Calculated properties

a-Ti₀.₅₀(Si,Ge)0.50/Si₀.₅Ge₀.₅ interface (wide sample 3) with Se in a cavity of the amorphous film (site 1, surrounded by 2 Ti, 4 Ge and 3 Si atoms) by r²SCAN → volume expansion caused by the dopant 10.9 Å3, remaining energy difference once the dopant is removed 0.29 eV, magnitude of the residual volume change after removing the dopant 3.8 Å3
amorphous Ti₀.₅₀Si₀.₅₀ contact on Si (wide sample 4) with B in place of the Si atom at site 1 in the film (adjacent to 2 Ti and 4 Si) by r²SCAN → volume expansion caused by the dopant -8.62 Å3, remaining energy difference once the dopant is removed 0.0011 eV, magnitude of the residual volume change after removing the dopant 0.094 Å3
S_Si defect at film site 2 of Si/a-Ti₀.₅₀Si₀.₅₀ interface sample 1 (coordination environment: 5 Ti, 3 Si) by r²SCAN → volume expansion caused by the dopant 5.08 Å3, remaining energy difference once the dopant is removed 0.00037 eV, magnitude of the residual volume change after removing the dopant 0.027 Å3
P in a void of the film (site 2, with 3 Zr and 3 Si as neighbours) at a contact of amorphous Zr0.50Si0.50 on Si, sample 2 by r²SCAN → volume expansion caused by the dopant 4.47 Å3, remaining energy difference once the dopant is removed -0.00084 eV, magnitude of the residual volume change after removing the dopant 0.26 Å3
Sb for Si in the film (site 22, with 5 Ti and 2 Si as neighbours) at a contact of amorphous Ti0.50Si0.50 on Si, wide sample 6 by r²SCAN → volume expansion caused by the dopant 7.92 Å3, remaining energy difference once the dopant is removed 0.0020 eV, magnitude of the residual volume change after removing the dopant 0.048 Å3
Sn-doped a-Ti₀.₅₀(Si,Ge)0.50/Si₀.₅Ge₀.₅ contact sample 13 (dopant on Si site 1, plane 2, coordination: 1 Ge + 3 Si) by r²SCAN → volume expansion caused by the dopant 7.38 Å3, remaining energy difference once the dopant is removed 0.00048 eV, magnitude of the residual volume change after removing the dopant 0.029 Å3
B for Si in plane 2 (site 2, with 4 Si as neighbours) at a contact of amorphous Ni0.50Si0.50 on Si, sample 3 by r²SCAN → volume expansion caused by the dopant -13.1 Å3, remaining energy difference once the dopant is removed 0.00045 eV, magnitude of the residual volume change after removing the dopant 0.094 Å3
As-doped a-Ni₀.₅₀Si₀.₅₀/Si contact (sample 3, dopant on Si site 1 in plane 1, with 4 Si neighbors) by r²SCAN → volume expansion caused by the dopant 2.48 Å3, remaining energy difference once the dopant is removed 0.00043 eV, magnitude of the residual volume change after removing the dopant 0.013 Å3